## SrAgIn2 (Cmcm, No. 63)
DFT-r2SCAN results
main component V_zz of the EFG tensor at In: 6.94 ×10²¹ V/m²
indium electric field gradient (EFG) asymmetry parameter: 0.86
size of the In NMR quadrupolar coupling C_Q: 130 MHz
maximum indium nuclear quadrupole resonance (NQR) frequency: 20.2 MHz

## Y2NiPt4Al3 (P-4m2)
DFT-r2SCAN results
volume-normalised absorption cross-section of a small spherical particle in water over 400–700 nm: 24 μm²/μm³
volume-normalised absorption cross-section of a small spherical particle in water over 700–1350 nm: 5.1 μm²/μm³